Calculated properties

Task: estimate the GGA-PBEsol result for the band of the antisymmetric Si-Cl stretch of Cl bonded to Si (3 modes per cell) at the reacting site after the step O-H* + Si2Cl6 → O-Si(SiCl3)Cl2* + HCl (SiCl3 = trichlorosilyl) on amorphous InGaZnO4 with 6.9 OH per nm² (1.2 nm² cell) (remark: not checked against measurements; one small patch, and a learned potential made the glass; the product may have lower forms).
Answer: surface-normal component of the infrared intensity per cell 60 km/mol

Task: estimate the HSE result for Cu incorporated on the Hf sublattice (CuHf) in hafnon (hafnium silicate) (charge -2, spin 1/2, about C2v symmetry, nucleus: O with 1 Si at 1.62 Å, 1 Cu at 2.06 Å and 1 Hf at 2.19 Å, 2.06 Å from the atom with the most spin, mean of 2 alike).
Answer: principal component of A(¹⁷O) with the smallest absolute value -38.7 MHz, ¹⁷O A-tensor eigenvalue of intermediate magnitude -38.7 MHz, largest-magnitude principal value of the ¹⁷O hyperfine tensor -59.1 MHz and core spin-polarisation contribution to A_iso(¹⁷O) 4.38 MHz

Q: What does r2SCAN+rVV10 give for Gd-doped wurtzite GaN with Gd on 33.3% of cation sites ((0001)-oriented film at -3% biaxial strain, single Ga32Gd16N48 special quasirandom structure)?
A: The mean in-plane stress (tensile positive) is -6.9 GPa.

Task: estimate the ωB97M-V/SMD//B3LYP-D4 result for the aqueous cleavage of the Si-O bond of Si(NH2)(OH)2-OSiH3 (a cluster model of silicon oxynitride) by two HF (3 further explicit waters, etchant at 1 mol/L, its parts already together, associative path) (remark: this method missed its lab check).
Answer: G_rel of the 3rd intermediate (adduct, T = 25 °C, zero at isolated reactants) -26.9 kJ/mol, Gibbs free energy of the fourth transition state (Si-O bond cleavage) relative to the separated reactants at 25 °C -19.4 kJ/mol and relative free energy of the product complex (PC) at 25 °C, with the sum of the isolated reactants set to zero -57.1 kJ/mol

Q: What does GGA-PBEsol give for Pd-site Rh impurity at the edge dislocation (b = 1/2⟨110⟩) in cubic palladium in Fm-3m, cubic (b = 1/2⟨110⟩, line direction ⟨112⟩, slip plane (111), defect spacing of 9.5 Å along the line)?
A: The shortest interatomic distance to Rh in the bulk crystal is 2.72 Å and the net charge on the rhodium atom from Löwdin population analysis, in the bulk is 0.14 e.

Q: What does TASK on r2SCAN+rVV10 geometries give for a shorted capacitor of polar (Pca21) Hf0.5Zr0.5O2 (001) between Pd(110) electrodes (8 cation planes thick, ordered alloy, fcc Pd strained to fit the film, abrupt single-domain model, polarization counted from cubic fluorite) (remark: not checked against measurements; an electrode reconstructed)?
A: The electric field across the film thickness (negative when opposing the polarisation) is 2.8 MV/cm.

Task: estimate the r²SCAN result for the F_O defect in a-In-Ga-Zn-O with a cation ratio of In:Ga:Zn = 1:3:2 (EF = E_CBM, chemical potentials from ½F2 and ½O2, O site with bonds of 1.85 Å to Ga, 2.06 and 2.12 Å to In and 2.47 Å to Zn before substitution) (remark: a learned potential made the glass; not checked against measurements; one site in one model; it settled at another place or with other bonds).
Answer: formation energy in charge state +1 -1.19 eV

Task: estimate the r²SCAN result for a Zn atom (bonded to 4 O; 3.49 Å from the defect) at an O vacancy (charge +2; the missing O was bonded to 2 In and 1 Zn; nearest metals In at 2.4 Å, In at 2.4 Å, Zn at 2.7 Å, Zn at 3.0 Å and Zn at 3.4 Å) in amorphous oxide of In and Zn in the atomic ratio 1:3 (remark: such values missed their lab check; a learned potential made the glass).
Answer: ⁶⁷Zn quadrupolar coupling constant C_Q -22.0 MHz and asymmetry parameter η of the electric field gradient tensor 0.30

Task: estimate the r2SCAN+rVV10 result for polar o-HfO2 co-doped with cation-site Y (3.12%) and anion-site H (1.56%) (zero stress, one Hf31YO63H special quasirandom structure (SQS)).
Answer: effective coordination number of H 3.0 and average bond length lav of H 2.132 Å

Q: What does transition-state theory on r2SCAN+rVV10 give for the reaction C2H4(g) → C2H4* (addition to dangling bonds; one C atom bonds to the bare site) at a bare Si atom on otherwise H-saturated 3C-SiC(001)-2×1 slab (next to an H-covered Si atom, in-plane cell area 1.52 nm²) (remark: this method missed its lab check on barriers)?
A: The decadic logarithm of the rate per available site in 1/s, from the gas phase over the barrier, at 1 Torr and 1100 °C is 3.2, the decadic logarithm of the rate per available site in 1/s, from the gas phase over the barrier, at 1 Torr and 1350 °C is 3.3 and the decadic logarithm of the rate per available site in 1/s, from the gas phase over the barrier, at 1 Torr and 1600 °C is 3.3.

Q: What does G0W0@ωB97X-D3(BJ)//ωB97X-D3(BJ) give for gaseous GeOI (name: iodooxogermanium) (remark: not checked against measurements)?
A: The ionization energy of occupied level 13, counted from the highest, degenerate levels grouped is 28.9 eV.

Q: What does r²SCAN give for an In atom (bonded to 5 O; 3.25 Å from the defect) at an O vacancy holding two H (charge +2; as one H on metal and a hydroxyl; the missing O was bonded to 1 In and 3 Zn; nearest metals Zn at 1.7 Å, In at 1.9 Å, Zn at 2.2 Å, Zn at 2.7 Å and In at 3.3 Å) in amorphous oxide of In and Zn in the atomic ratio 1:2 (remark: not checked against measurements; a learned potential made the glass; without the cell's charged background, about 0.2 eV higher per unit of positive charge; with the core hole its sign may differ)?
A: The initial-state chemical shift of the In 1s binding energy from its mean in the defect-free film is 0.37 eV and the initial-state indium 1s core-electron binding energy minus that of the same atom without the defect is 0.23 eV.